Computed values

| crystal | space group | system | theory | remark | result |
|---|---|---|---|---|---|
| Sr2CuNiN2 | P2_1/c | - | r2SCAN | - | compression modulus 74 GPa |
| NdFe2Al | Pmma | - | r2SCAN | 4f moments left out; the magnetic order is undecided | net spin moment 1.04 μ_B/atom |
| ordered TiIn0.8Ga0.2 | P4/mmm | - | r2SCAN | - | average volume per atom 18.4 Å³/atom |
| ScHf4NbSi4 | Pm | - | r2SCAN | - | ΔH_f -0.81 eV atom⁻¹ |
| Ti3B4 | Immm | - | r2SCAN | - | compression modulus 233 GPa |
| orthorhombic bismuth manganite | - | double counting: following, bands: pbesol, kelvin: 600 | PBEsol+DMFT at 600 K | - | magnetic-ion PDOS normalized to the total DOS at the poorer DMFT gap edge (0 when the gap is absent or determined by a wide band) 0.00 % |
| BaP3 | C2/m | - | r2SCAN | - | shear modulus of elasticity 25 GPa; Young's modulus 64 GPa |
| ordered K0.2Na0.8Cl | C2/m | - | r2SCAN+rVV10 | - | D_calc 2.20 g/cm3; energy above the convex hull of competing phases 18 meV/atom; crystal binding energy relative to isolated atoms 3.36 eV atom⁻¹ |